DFT results

two-atom system of uncharged Cl and Ge in free space, lowest-lying state found, unrestricted orbitals
functional: scalar-relativistic r2SCAN
⟨S²⟩ at 0.2 Å: 0.75
⟨S²⟩ at 0.25 Å: 0.75
⟨S²⟩ at 0.3 Å: 0.75
⟨S²⟩ at 0.35 Å: 0.75
⟨S²⟩ at 0.4 Å: 0.77
⟨S²⟩ at 0.45 Å: 0.76

gas-phase reaction MoF6 + Si(NH2)3 → MoF5 + SiF(NH2)3, second reactant: a molecular model of a K centre, which is a threefold Si with an unpaired electron; surface modeled: silicon nitride
functional: PW6B95-D3(BJ)//ωB97X-D3(BJ)
remark: not checked against measurements; the pair has a much lower bound form, so the molecule may stay on the site instead
ΔH_rxn at 298 K: -324.8 kJ/mol

gas-phase dissociation TiCp2Cl2⁺ → TiCpCl2⁺ + Cp
functional: ωB97M-V//ωB97X-D3(BJ)
remark: not checked against measurements
D(0 K): 1.81 eV

ZrO2:Mg (Pca2₁, 6.25% cation-site substitution, 3.12% of O sites vacant for charge balance), ε_biax = 0%, (001) film, one Zr30Mg2O62 SQS, monodomain, axes: 1 long, 3 along P (P = 0 in fluorite)
functional: r2SCAN+rVV10
remark: not checked against measurements; the polar phase is strongly distorted
elastic constant C11: 276 GPa
elastic constant C22: 386 GPa
elastic constant C33: 384 GPa
elastic constant C23: 129 GPa
elastic constant C13: 88 GPa
elastic constant C12: 128 GPa

amorphous InGaZnO4 (cooled at 3 K/ps), In atom (neighbours O at 2.03, 2.04, 2.13, 2.34 and 2.54 Å; nearest metal Zn at 3.28 Å; 2.59 Å from the defect) at an O vacancy (charge +1; the missing O was bonded to 1 In, 1 Ga and 2 Zn; nearest metals Ga at 1.8 Å, Zn at 2.1 Å, Zn at 2.5 Å, In at 2.6 Å and Ga at 3.5 Å)
functional: r2SCAN
remark: not checked against measurements; a learned potential made the glass; it may ionize in a larger cell; this method's Ga and In couplings were 30 to 70% too small in two measured radicals; the isotropic part lacks core polarization; this form is never the stable one in HSE06
isotropic hyperfine interaction with the indium-115 nucleus: 114 MHz
smallest-magnitude eigenvalue of the In-115 hyperfine matrix: 113 MHz
¹¹⁵In A-tensor principal value (middle by absolute value): 113 MHz
A_max(¹¹⁵In) (hyperfine principal value of largest magnitude): 117 MHz

t-ZrO2, oxygen-site silicon, chemical potentials referenced to the elemental phases
functional: HSE06
remark: not checked against measurements
E_form at the VBM (q = +4): -8.06 eV

the reaction Nb(CH3O)* → Nb* + CH3O* on Si-terminated NbSi2(10-12)
functional: r2SCAN+rVV10//rev-vdW-DF2
remark: this method puts whole depositions too far uphill; the surface itself rearranges
energy of reaction with all species adsorbed separately: 0.28 eV

wurtzite ZnO (P63mc), Cu on Zn's site, charge +1, spin 1, about C1 symmetry, nucleus: Zn with 4 O at 1.95 to 2.04 Å, 3.21 Å from the atom with the most spin, mean of 3 alike
functional: DD-PBE0 on HSE06 geometries
CQ(⁶⁷Zn): 11.4 MHz
site spin magnetisation (Voronoi-cell integration): 0.003 electrons

tricarbonyl(1,3-cyclohexadiene)ruthenium adsorbed on amorphous SiO2 with 4.1 Si-CH3 per nm², coverage 0.69 × 10¹⁴ cm⁻², molecular state
functional: HSE06-D3//r2SCAN+rVV10
remark: not checked against measurements; one small patch, and a learned potential made the glass
adsorption energy, negative when adsorption is favourable: -0.70 eV

solid Ir(C6H10)(C5H5) (C6H10 has SMILES C=C(C)C(=C)C), molecular crystal, space group P21/c, 4 formula units per primitive cell, hypothetical packing copied from the Co analogue
functional: r2SCAN+rVV10//rev-vdW-DF2
remark: the same calculation in rev-vdW-DF2 missed its lab check on differences between like compounds
static-lattice sublimation energy: 96.8 kJ/mol
heat of sublimation at 298 K: 91.4 kJ/mol

clean Mo(110) surface, Mo(CO)6 adsorbed on a full inhibitor layer of ethanethiol (bound by EtSH → C2H5S* + ½ H2; 5.9 per nm²), A = 1.54 nm² per cell
functional: optB88-vdW//r2SCAN+rVV10
remark: not checked against measurements
molecular adsorption energy (negative if bound): -0.57 eV

otherwise H-saturated Si(001)(2×1) containing rebonded SB steps, reaction SiHCl3(g) → SiHCl2* + Cl* (dissociative adsorption; SiHCl2 goes to the Ge atom and Cl to the Si atom) at two neighbouring rebonded atoms at a step's foot (bare Si and bare Ge), A = 4.73 nm² per surface cell
functional: HSE06-D3(BJ)//r2SCAN+rVV10
remark: r2SCAN+rVV10 missed its lab check on barriers
activation barrier from the adsorbed state: 0.24 eV
transition state energy with respect to the isolated reactants: -0.39 eV
reverse reaction barrier: 2.14 eV
overall barrier height, largest energy difference between any state and a later, higher one: 0.24 eV

dissociation of adsorbed cyclo[C(CH2CH3)CH2CH2CH2CH2CH] into cyclo[C(CH2CH3)CH2CH2CH2CHCH]* and H* on Ru(10-15)
functional: harmonic transition-state theory on r2SCAN+rVV10//rev-vdW-DF2
remark: the same calculation in rev-vdW-DF2 missed its lab check on barriers
log10 of the forward rate coefficient in s⁻¹ at 200 °C: 13.0
log10 of the forward rate coefficient in s⁻¹ at 300 °C: 13.1
log10 of the forward rate coefficient in s⁻¹ at 400 °C: 13.1
log₁₀(k_−1/s⁻¹), reverse step, per site with θ = 1 for each reacting adsorbate, T = 300 °C: 6.0
log10 of the reactive uptake coefficient per gas-surface collision at T = 300 °C: 0.0

heavily doped SiGe (F-43m) with 3.7% substitution of Si by Bi ([Bi] = 8.7×10²⁰ cm⁻³), ordered alloy supercell, periodic charge-neutral doping, pristine r2SCAN lattice constants, SOC not included
functional: r2SCAN
remark: not checked against measurements
energy of the L valley above the CBM (undoped): 0.421 eV
shift of the L-point conduction band valley relative to EC after doping: -0.017 eV

Cl2 adsorbed on bare Si(100), with buckled dimers (p(2×2)), coverage 0.85 per nm², reacted: split into 2 × Cl (on Si), 1 Cl-Cl bond opened
functional: r2SCAN+rVV10
shortest adsorbate–surface Cl–Si distance: 2.07 Å

AlIr (Pm-3m), interstitial oxygen, lowest-energy site, O coordinated by 2 Al and 2 Ir, O from H2O with H2 as by-product
functional: RPBE on rescaled r2SCAN geometries
remark: not checked against measurements; the real crystal is probably full of vacancies, unlike this ideal one
solution energy E_sol excluding zero-point energy: 3.54 eV
E_sol incl. r2SCAN ZPE: 3.35 eV

alpha-Al2O3 (R-3c), aluminum-site lanthanum, charge +2, spin 1, about C1 symmetry, nucleus: La with 10 O at 2.13 to 3.02 Å, part of the defect, 4.14 Å from the atom with the most spin
functional: HSE06
remark: the isotropic part lacks core polarization
smallest-magnitude principal value of the HFC tensor A(¹³⁹La): 32.6 MHz
middle eigenvalue of the ¹³⁹La hyperfine interaction tensor (ordered by absolute value): 65.3 MHz
¹³⁹La A-tensor principal component (largest in magnitude): 114 MHz

amorphous WO3 surface bearing 4.1 OH groups per square nanometer, a model of the native oxide on W metal, reaction MoOCl4 → MoOCl3* + Cl*, A = 1.46 nm² per cell
functional: r2SCAN+rVV10
remark: this method missed its lab check on barriers; one patch of a glass that a learned potential made
Ea from the adsorbed state: 0.67 eV
TS energy relative to separated reactants: -0.31 eV

Ti/C co-substituted wurtzite Al0.67Sc0.33N (4.17% of cation sites Ti, 4.17% of anion sites C), 0 GPa, Al30Sc16Ti2C2N46 quasirandom supercell, single configuration, one polar domain
functional: r2SCAN+rVV10
remark: this method missed its lab check
33 component of the piezoelectric strain tensor d: 25.8 pm/V
31 component of the piezoelectric strain tensor d: -9.0 pm/V
15 component of the piezoelectric strain tensor d: -2.0 pm/V
substrate-clamped piezoelectric response d33,f along c: 13.60 pm/V

Co(CO)3(NO) on clean NiSi(010) (Pnma setting, b the shortest axis), coverage 0.89 × 10¹⁴ cm⁻², molecular state
functional: r2SCAN+rVV10
remark: not checked against measurements; partly dissociated, with a bond stretched by over 18%; the thin slab distorts; the surface is metastable, as it has a lower form; a bond of the surface opens
adsorption energy, negative when adsorption is favourable: -3.06 eV

reaction RhCl(CO)(a) → Rh(CO)(a) + Cl(a) on RhSi(011) in the MnP structure with Si termination (axes b < a < c)
functional: harmonic transition-state theory on rev-vdW-DF2
remark: this method missed its lab check on barriers
log10 of the forward rate coefficient in s⁻¹ at 200 °C: 9.1
log10 of the forward rate coefficient in s⁻¹ at 300 °C: 9.7
log10 of the forward rate coefficient in s⁻¹ at 400 °C: 10.2
log₁₀(k_−1/s⁻¹), reverse step, per site with θ = 1 for each reacting adsorbate, T = 300 °C: 7.9

(Sc, W) co-doped anatase TiO2 (2 Sc_Ti + 1 W_Ti in 8 f.u.), lowest-energy config. found, zero-stress cell, s.g. Cm, ideal-anatase axes a ≤ b, monodomain, const. strain, 0 K
functional: r2SCAN+rVV10 with PBEsol's Born charges and ε∞
remark: this method missed its lab check; functionals disagree on whether it's polar; the cell is polar, so this may be a frozen ferroelectric's response
secant permittivity along a between ±1 MV/cm: 77.9
a-axis polarisation induced by a field of 1 MV/cm: 6.81 μC cm⁻²
energy stored per unit volume at 1 MV/cm in the a direction: 2.53 J/cm³

polar orthorhombic (Pca21) Hf0.5Zr0.5O2 with La on 12.5% of the cation sites and compensating vacancies on 3.12% of the O sites, (001) film at +2% biaxial strain, one quasi-random Hf14Zr14La4O62 cell
functional: r2SCAN+rVV10
remark: the polar phase is strongly distorted
effective number of nearest neighbors of La: 7.1
mean interatomic distance from La to its bonded neighbors: 2.445 Å
effective number of nearest neighbors of Hf: 6.4
mean interatomic distance from Hf to its bonded neighbors: 2.140 Å
effective number of nearest neighbors of Zr: 6.1
mean interatomic distance from Zr to its bonded neighbors: 2.138 Å

Mo(NH3)Br4* → Mo(HBr)(NH2)Br3* on the Mo/N-terminated β-Mo2N(001) surface
functional: harmonic transition-state theory on r2SCAN+rVV10//rev-vdW-DF2
remark: the same calculation in rev-vdW-DF2 missed its lab check on barriers; may include the slab's own magnetism
log10 of the forward rate coefficient in s⁻¹ at 200 °C: -3.1
log10 of the forward rate coefficient in s⁻¹ at 300 °C: -0.5
log10 of the forward rate coefficient in s⁻¹ at 400 °C: 1.4
log10 kb(300 °C) in s⁻¹, backward reaction: 10.1

gas-phase dissociative ionization e⁻ + SMe → CH3 + S⁺ + 2 e⁻, parent molecule: methanethiyl radical
functional: B2GP-PLYP-D3(BJ)//ωB97X-D3(BJ)
remark: not checked against measurements
Eth (thermochemical, 0 K): 13.27 eV

Cl on the Ru site at the coincidence interface between RuAl(110) and N-terminated TiN(111), solute at the most compressed of the Ru sites, 1.64 nm² of interface per solute, matching 13:21 surface unit cells, rotated 11.3°, TiN at 1.7% and -1.2% strain
functional: r2SCAN
remark: not checked against measurements; an idealized interface, with no sites tried inside the TiN
segregation energy from substitutional solution in the RuAl bulk (negative when the solute is bound): -1.39 eV

Al2Cu (I4/mcm), copper-site magnesium
functional: RPBE
remark: not checked against measurements
formation energy relative to the most stable Mg site in the extreme Cu-rich limit, where a native defect has zero formation energy: 1.80 eV
formation energy relative to the most stable Mg site in the extreme Al-rich limit, where a native defect has zero formation energy: 0.67 eV
defect formation energy relative to the lowest-energy Mg site, with chemical potentials halfway between their extremes: 1.24 eV

bare W(100), one impact of a neutral 15 eV He atom, incident along the normal, on a line that passes 1.27 Å from W at the top and 1.01 Å from W 1.5 Å below the top, slab at 0 K, depths below the host's highest atom, negative above it
functional: r2SCAN molecular dynamics
remark: one trajectory, not a mean
projectile–nearest-atom separation at 0.5 fs: 3.51 Å
projectile–nearest-atom separation at 2.9 fs: 2.91 Å
projectile–nearest-atom separation at 5.3 fs: 2.35 Å
projectile–nearest-atom separation at 7.8 fs: 1.83 Å
projectile–nearest-atom separation at 10.4 fs: 1.45 Å
projectile–nearest-atom separation at 13.5 fs: 1.48 Å

free-standing (101) slab of tetragonal (P42/nmc) Hf0.5Zr0.5O2 with 6 cation layers, indexed on a 3.6 × 3.6 × 5.2 Å cell, Hf and Zr in alternate planes, bare, doped with 2 Gd for Hf and 1 O vacancy per 45 Å² cell, dopants in the second cation layer
functional: LDA on r2SCAN+rVV10 geometries
remark: the same calculation in r2SCAN+rVV10 missed its lab check; the doped film is only metastable with the dopants in the middle
dopant segregation energy relative to the middle of the slab (negative = favorable): -0.493 eV per Gd

O-deficient site (V_O) with 2 F added, close to the a-HfO2/a-In3GaZn2O8 interface, 0.1 Å into the a-HfO2 from interface 1
functional: HSE06
remark: one site in one model; a lower structure may be missing; not checked against measurements
binding energy of 2 F relative to free atoms (positive = bound), with the Fermi level at the valence band maximum of amorphous In3GaZn2O8: 4.58 eV
E_bind(2 F) referenced to free atoms, positive for binding, at EF = midgap of a-In3GaZn2O8: 6.48 eV
total detachment energy of 2 F to free atoms, Fermi level at the conduction band edge of amorphous In3GaZn2O8: 8.75 eV

reaction Al(CH3)(Cp)* → Al(Cp)* + CH3* on Al-terminated RuAl(100)
functional: r2SCAN+rVV10//rev-vdW-DF2
remark: this method puts whole depositions too far uphill
energy of reaction with all species adsorbed separately: 0.70 eV

Rh (Fm-3m), free-standing 0.76 nm thick (100) film, 4 atomic layers, with 6.9 F atoms/nm² adsorbed in an ordered layer on the top face, 300 K, current along [011]
functional: PBEsol on rescaled r2SCAN geometries
remark: not checked against measurements; functionals differ widely on its moments
conductance per unit width in the ballistic limit (Fermi energy shifted by -0.2 eV): 16.9 G₀/nm
conductance per unit width in the ballistic limit (Fermi energy shifted by -0.1 eV): 15.8 G₀/nm
conductance per unit width in the ballistic limit (Fermi energy shifted by +0.1 eV): 11.8 G₀/nm
conductance per unit width in the ballistic limit (Fermi energy shifted by +0.2 eV): 11.3 G₀/nm